Compound & Space group & System & Method & Result \\
\hline
ordered Ta$_{0.5}$Nb$_{0.5}$N & No. 25 & (100) plane strained biaxially by +2.4%, remaining dimensions unchanged & PET-MAD-S 1.6 (machine-learned potential) & energy relative to the unstrained cell 25.26 meV/atom; mean in-plane stress, positive in tension 15.20 GPa \\
BiSbSe$_3$ & No. 62 & -3% strain along the [010] axis, no transverse cell relaxation & DFT (LDA) & energy relative to the unstrained cell 6.719 meV/atom; uniaxial stress, positive in tension -2.779 GPa \\
Co$_2$Ni$_3$Si$_{10}$ & No. 71 & -3% axial strain in the [100] direction & DFT (r2SCAN) & energy relative to the unstrained cell 8.514 meV/atom; uniaxial stress, positive in tension -7.208 GPa \\
ordered In$_{0.25}$Ga$_{0.5}$Al$_{0.25}$P & No. 6 & -1% axial strain in the [001] direction & MACE-MPA-0 (machine-learned potential) & energy relative to the unstrained cell 0.718 meV/atom; uniaxial stress, positive in tension -1.031 GPa \\
Fe$_4$Ni & No. 69 & -1.5% biaxial strain parallel to (001) & PET-OMat-S (machine-learned potential) & energy relative to the unstrained cell 4.874 meV/atom; mean in-plane stress, positive in tension -4.714 GPa \\
antimony telluride & - & free-standing 2D crystal, +3% equibiaxial in-plane strain & DFT-PBEsol & energy relative to the unstrained cell 12.86 meV/atom; mean in-plane stress, positive in tension 2.109 N/m \\
ScAuGa & No. 186 & -1.6% biaxial strain parallel to (0001) & PET-MAD-S 1.6 (machine-learned potential) & energy relative to the unstrained cell 5.829 meV/atom; mean in-plane stress, positive in tension -3.209 GPa \\
ordered Ga$_{0.5}$Al$_{0.5}$Sb & No. 160 & +0.5% biaxial strain parallel to (0001) & PBE+D3 & energy relative to the unstrained cell 0.501 meV/atom; mean in-plane stress, positive in tension 0.550 GPa \\